r²SCAN run on Sc6N5 (C2/m), (110) surface plane, 4.5 Å thick layer finished: surface formation energy = 2.2 J/m²
HSE06 run on VNiGe (Pnma), (001) surface plane, 7.0 Å thick layer (remark: doubtful: it includes the strain energy of another functional's geometry) finished: surface formation energy = 2.2 J/m²
LDA run on indium oxide (In2O3) (R-3), (11-20) surface plane, 5.5 Å thick layer (remark: doubtful: it includes the strain energy of another functional's geometry) finished: surface formation energy = 1.4 J/m²
PET-MAD-S 1.6+D3(BJ) (machine-learned potential) run on Fr2NaAsBr6 (Fm-3m), (110) surface plane, 11.7 Å thick layer finished: surface formation energy = 0.3 J/m²